| Crystal | Symmetry | Functional | Bulk modulus [GPa] |
|---|---|---|---|
| CaLaO(O₂)F | Cm, no. 8 | r²SCAN | 90 |